Computed values

Task: estimate the r2SCAN+rVV10 result for a free-standing (0001) film of 7 cation layers cut from wurtzite (P63mc) ZnO (2×2 cell, with 2 × (OH⁻ added on the positive face and H⁺ added on the negative face), doped with 2 N for O and 1 O vacancy per 36 Å² cell, dopants in the outermost cation layer at the polarization's negative face) (remark: not checked against measurements).
Answer: nitrogen doping energy ΔE for film + NH$_3$ → doped film + H$_2$O 1.834 eV per N

Task: estimate the r2SCAN result for Ti-doped polar orthorhombic HfO$_2$ (Pca2₁) with Ti on 12.5% of cation sites ((001) film, equibiaxial strain -2%, one SQS realization (Hf$_{28}$Ti$_4$O$_{64}$), lowest unconstrained path found for polarization switching in 32 f.u.) (remark: not checked against measurements; the path passes a structure below both polar states).
Answer: activation barrier for ferroelectric switching 23.6 meV per formula unit